We ran r2SCAN on La3Ni4Al4 (I-43m) and found that its 5d orbital population per La atom (occupied states) is 2.4, its centroid of the occupied La 5d PDOS (E_F = 0) is -2.28 eV, its 4f orbital population per La atom (occupied states) is 0.2, its centroid of the occupied La 4f PDOS (E_F = 0) is -1.49 eV, its 3d orbital population per Ni atom (occupied states) is 8.8 and its centroid of the occupied Ni 3d PDOS (E_F = 0) is -2.14 eV.
When ZnCrSnS₄ (No. 74) is calculated with r2SCAN, the 3d orbital population per Zn atom (occupied states) is 10, the centroid of the occupied Zn 3d PDOS (E_F = 0) is -8.19 eV, the 3d orbital population per Cr atom (occupied states) is 4.7, the centroid of the occupied Cr 3d PDOS (E_F = 0) is -3.32 eV, the 5s orbital population per Sn atom (occupied states) is 1.5 and the centroid of the occupied Sn 5s PDOS (E_F = 0) is -7.65 eV.